DFT results

We ran r²SCAN+rVV10 on a full inhibitor layer of butyltrihydroxysilane (bound by Si(nBu)(OH)3 → SiC4H11O3* + ½ H2) on bare W(110) (1.48 nm² cell, 5.4 molecules per nm²) (remark: its electronic state is in doubt; some protons have moved) and found that its mean d(O-W) of the bonds to the surface is 2.23 Å, its mean Q_Bader of a molecule's largest adsorbed fragment is -0.69 e and its difference in cell dipole moment, inhibited minus uninhibited surface (positive if its positive end points outward) is 1.97 e Å.